Compound  System  Theory  Remark  Result
reaction CH$_3$CH(CH$_3$)OH* → CH$_3$CH(CH$_2$)OH* + H* on Ru(0001) precovered with 0.6 p-cymene per nm²  1.59 nm² cell, cymene: p-cymene  RPBE//rev-vdW-DF2  the reactant is unbound in this method, so this means little  barrier height from the adsorbed reactant to the transition state 1.00 eV
the reaction OCHC(C)CHO* → CHC(C)CHO* + O* on Ir(100)  -  optB88-vdW//rev-vdW-DF2  the same calculation in rev-vdW-DF2 missed its lab check  barrier height from the adsorbed reactant to the transition state 1.56 eV
the reaction Co(EtCp)2* → Co(EtCp)* + (EtCp)* on Si-terminated CoSi2(111) precovered with 8.1 H per nm²  1.49 nm² cell  optB88-vdW//rev-vdW-DF2  the same calculation in rev-vdW-DF2 missed its lab check on clean surfaces' barriers; the layer has a lower arrangement that the search missed; the saddle is mainly another motion than the bond's breaking  barrier height from the adsorbed reactant to the transition state 1.46 eV
reaction Rh(CH2CHCHCH2)(Cp)* → Rh(CH2CHCHCH2)* + (Cp)* on Rh(211) precovered with 11.2 H per nm²  simulation cell of 1.78 nm² in the surface plane  RPBE//rev-vdW-DF2  -  barrier height from the adsorbed reactant to the transition state 0.26 eV; transition-state energy relative to the gas-phase reactant 0.22 eV
bond cleavage in SiH$_3$N(CH$_3$)$_2$* giving SiH$_2$N(CH$_3$)$_2$* + H* on Si-terminated C54-TiSi$_2$(111) after preadsorption of 10.3 Cl atoms nm⁻²  simulation cell of 1.36 nm² in the surface plane  optB88-vdW//rev-vdW-DF2  the same calculation in rev-vdW-DF2 missed its lab check on clean surfaces' barriers; the surface itself rearranges; the layer rearranges into a lower form than its reference; it may split as it lands; the layer has a lower arrangement that the search missed; counts from the reactant's rearranged layer; the top may be too high, as its layer is in a higher form than the reactant's; may include a further rebuilding of the surface  barrier height from the adsorbed reactant to the transition state 1.71 eV
surface reaction Al(CH$_3$)BrCl* → Al(CH$_3$)Cl* + Br* on aluminum-terminated D023-ZrAl$_3$(110)  -  optB88-vdW//rev-vdW-DF2  the same calculation in rev-vdW-DF2 missed its lab check  barrier height from the adsorbed reactant to the transition state 0.06 eV; transition-state energy relative to the gas-phase reactant -1.91 eV
bond scission in SiH$_3$CH$_3$* yielding SiH$_2$CH$_3$* + H* on Si-terminated NiSi$_2$(111) after adsorption of an additional 15.6 Si atoms nm⁻²  simulation cell of 1.15 nm² in the surface plane  RPBE//rev-vdW-DF2  the reactant is unbound in this method, so this means little  barrier height from the adsorbed reactant to the transition state 1.01 eV
decomposition of Al(CH3)2(Cp)* into Al(CH$_3$)$_2$* and (Cp)* on Al/Ru-terminated RuAl(110)  -  rev-vdW-DF2  this method missed its lab check; an adsorbate's ring lies on the surface, and has nearly left its metal; further bonds break past the saddle  barrier height from the adsorbed reactant to the transition state 0.43 eV
the reaction Al(CH3)3* → Al(CH3)2* + CH3* on Al-terminated γ-TiAl(110) precovered with 6.6 I per nm²  1.37 nm² cell  optB88-vdW//rev-vdW-DF2  the same calculation in rev-vdW-DF2 missed its lab check on clean surfaces' barriers; the surface itself rearranges; the saddle has no imaginary mode on a rigid slab; the layer rearranges into a higher form than its reference, and a lower one may exist; may include a further rebuilding of the surface; getting through the layer probably has a higher barrier  barrier height from the adsorbed reactant to the transition state 2.13 eV
reaction chd* → cyclo[CH2CHCHCHCHCH]* + H* on Mo(110) precovered with 1.1 PhMe per nm²  1.75 nm² cell, chd: 1,3-cyclohexadiene  r2SCAN+rVV10//rev-vdW-DF2  the same calculation in rev-vdW-DF2 missed its lab check on clean surfaces' barriers  barrier height from the adsorbed reactant to the transition state 0.35 eV
the reaction Cu(acac)* → Cu* + acac* on Al/Cu-terminated η2-CuAl(001) (axes b < c < a)  acac: acetylacetonate  optB88-vdW//rev-vdW-DF2  the same calculation in rev-vdW-DF2 missed its lab check  barrier height from the adsorbed reactant to the transition state 0.62 eV
SiH$_3$SiH$_2$* → SiH$_3$* + SiH$_2$* on Si/Ti-terminated Ti$_5$Si$_3$(0001)  -  rev-vdW-DF2  this method missed its lab check; the program warned about an electronic state; an earlier saddle may be higher  barrier height from the adsorbed reactant to the transition state 0.58 eV
SiH$_2$F* dissociation to SiH$_2$* + F* at the (111) surface of platinum  -  RPBE//rev-vdW-DF2  only an estimate, as no saddle converged; further bonds break past the saddle; the top lies below the separated reactants or products  barrier height from the adsorbed reactant to the transition state 0.97 eV
elementary step SiH$_3$Cl* → SiH$_2$Cl* + H* on the Si termination of tetragonal MoSi$_2$(112) at 19.4 nm⁻² Mo precoverage  simulation cell of 1.24 nm² in the surface plane  RPBE//rev-vdW-DF2  an adsorbed state may be short-lived; it may split as it lands; the path may rise further; only an estimate, as no saddle converged  barrier height from the adsorbed reactant to the transition state 0.24 eV
the reaction cyclo[C(CH3)(NCH3)N(CH3)SiH2]* → SiH2C(CH3)(NCH3)2* on Ni/Si-terminated NiSi(010) (axes b < a < c)  -  r2SCAN+rVV10//rev-vdW-DF2  the same calculation in rev-vdW-DF2 missed its lab check; a bond is so stretched that an adsorbate may be little more than its pieces; the barrier may be far too high, as the path may not begin at the reactant's lowest pose; only an estimate, as no saddle converged  barrier height from the adsorbed reactant to the transition state 0.21 eV
AlH(CH$_3$)Cl* → Al(CH$_3$)Cl* + H* step on the (101) face of Al/Cu-terminated θ-CuAl$_2$  -  r2SCAN+rVV10//rev-vdW-DF2  the same calculation in rev-vdW-DF2 missed its lab check  barrier height from the adsorbed reactant to the transition state 0.10 eV; transition-state energy relative to the gas-phase reactant -1.54 eV
dissociation of adsorbed CH$_3$CCH$_2$ into CH$_3$CCH* and H* on Al-terminated NiAl(100)  -  r2SCAN+rVV10//rev-vdW-DF2  the same calculation in rev-vdW-DF2 missed its lab check  barrier height from the adsorbed reactant to the transition state 0.56 eV
CoH(PF$_3$)$_4$* → CoH(PF$_3$)$_3$* + PF$_3$* on PF$_3$-precovered (2.6 nm⁻²) Co/Si-terminated CoSi(100)  simulation cell of 1.56 nm² in the surface plane  optB88-vdW//rev-vdW-DF2  the same calculation in rev-vdW-DF2 missed its lab check on clean surfaces' barriers; an earlier saddle may be higher  barrier height from the adsorbed reactant to the transition state 0.03 eV